When Al on Si's site next to B on Si's site in alpha-quartz SiO2 (space group P3221) (charge -1, spin 1/2, about C1 symmetry, nucleus: O with 1 B at 1.44 Å and 1 Si at 1.59 Å, 2.35 Å from the atom with the most spin) is calculated with DD-PBE0 on HSE06 geometries (remark: HSE06, which gave the structure, may spread the hole too far), the isotropic ¹⁷O hyperfine coupling a is -4.23 MHz, the axial ¹⁷O hyperfine coupling b (A∥ = a + 2b) is -6.64 MHz, the quadrupole coupling eQVzz/h of ¹⁷O is -6.34 MHz and the net spin on the atom (in its Voronoi cell) is 0.032 electrons.
When C on O's site next to interstitial H in monoclinic HfO2 (space group P21/c) (charge 0, spin 1/2, on the O site with 3 Hf at a mean 2.08 Å, about C1 symmetry, nucleus: O with 4 Hf at 2.15 to 2.26 Å, 2.86 Å from the atom with the most spin) is calculated with PBEsol on HSE06 geometries (remark: this charge is never the stable one), the isotropic ¹⁷O hyperfine coupling a is -11.6 MHz, the axial ¹⁷O hyperfine coupling b (A∥ = a + 2b) is -5.01 MHz, the quadrupole coupling eQVzz/h of ¹⁷O is -0.67 MHz and the net spin on the atom (in its Voronoi cell) is 0.037 electrons.